| Crystal | Case | Functional | Remark | Shortest interfacial C–Ir bond, adsorbate C to surface Ir [Å] | Longest intra-adsorbate C-C bond length [Å] |
|---|---|---|---|---|---|
| 1,3-cyclohexadiene adsorbed on Ir(111) precovered with 5.8 CO per nm² | 1.03 nm² cell, chd: 1,3-cyclohexadiene | rev-vdW-DF2 | the layer rearranges into a higher form than its reference, and a lower one may exist | 2.16 | 1.53 |